| Crystal | Case | Method | Mean Bader net atomic charge on neodymium [e] | Mean Bader net atomic charge on zirconium [e] | Mean Bader net atomic charge on oxygen [e] |
|---|---|---|---|---|---|
| antipolar orthorhombic Pbca ZrO$_2$ with a neodymium cation fraction of 6.25% and a compensating oxygen-vacancy concentration of 1.56% of O sites | clamped to the polar phase's (111) plane at -2% biaxial strain, in its own lowest orientation, one quasi-random Zr30Nd2O63 cell | r2SCAN+rVV10 | 2.19 | 2.68 | -1.35 |